DFT results

formula  space group  case  method  result
HfNbONS2  P21  -  r2SCAN meta-GGA  magnetic moment per atom 0.00 Bohr magnetons per atom
RaIn4Se7  No. 7  temperature: 300  Boltzmann equation in r²SCAN  Tr(κL)/3 at 300 K from DFT (r2SCAN) and the Boltzmann transport equation 0.27 W/(m K); lattice thermal conductivity along the least conductive direction at 300 K (BTE, r2SCAN) 0.22 W/(m K); lattice thermal conductivity anisotropy ratio κ_max/κ_min at 300 K (BTE, r2SCAN) 1.44; mean fractional phonon linewidth ⟨Γ/ω⟩ at T = 300 K from r²SCAN 5.2 %; wave-like tunneling fraction of the lattice thermal conductivity at 300 K calculated with r2SCAN 49 %
CuIrO2  P63/mmc  temperature: 300, grain: 50, mass of: Ir, mass: 103.0  Boltzmann equation in PET-MAD, on a structure that the potential relaxed and DFT didn't, with Ir's mass set to 103  coherence fraction κC/κL at 300 K (MLIP, BTE, one element's mass changed) 0.66 %; relative contribution of four-phonon processes to the scattering of heat-carrying modes at 300 K, from the Boltzmann transport equation with a machine-learned potential and one element's atomic mass modified 11.2 %; κ-weighted median phonon MFP at 300 K with mass substitution on one element (Boltzmann transport, ML force field) 40.3 nm; a-axis lattice thermal conductivity at 300 K (BTE, machine-learned potential, atomic mass of one element modified) 28.69 W/(m K); κph,b (300 K, BTE with an ML potential, modified mass for one atomic species) 28.69 W/(m K); lattice thermal conductivity along the c axis at 300 K (BTE, machine-learning potential) with the atomic mass of one element changed 25.25 W/(m K)
PtTe  No. 166  -  r²SCAN+D4  mass per unit volume 11.63 g/cc; E_hull (compound itself excluded from the hull) -6 meV/atom; total density of states (TDOS) at EF 0.44 per eV per atom